Computed values

wurtzite GaN (space group P63mc), interstitial Pt, charge +3, spin 1/2, about C1 symmetry by PBEsol on HSE06 geometries (remark: this charge is never the stable one) -> net spin on all the Ga atoms 0.06 electrons, net spin on all the N atoms 0.52 electrons, net spin on all the Pt atoms 0.42 electrons
β-Ga2O3, In replacing Ga neighboring an O monovacancy, charge +1, spin 1/2, on the Ga site with 4 O at a mean 1.84 Å and the O site with 3 Ga at a mean 1.91 Å, about Cs symmetry by PBEsol on HSE06 geometries (remark: this charge is never the stable one) -> net spin on all the Ga atoms 0.20 electrons, net spin on all the In atoms 0.36 electrons, net spin on all the O atoms 0.45 electrons
monoclinic InGaZnO4 (space group P2/m), Mg replacing Zn neighboring W replacing In, Ga and Zn ordered in rows, charge +1, spin 1, on the In site with 6 O at a mean 2.19 Å, about C1 symmetry by r²SCAN on HSE06 geometries (remark: sensitive to the k-mesh) -> net spin on all the Ga atoms 0.01 electrons, net spin on all the In atoms 0.09 electrons, net spin on all the Mg atoms 0.00 electrons, net spin on all the O atoms 0.41 electrons, net spin on all the W atoms 1.49 electrons, net spin on all the Zn atoms 0.01 electrons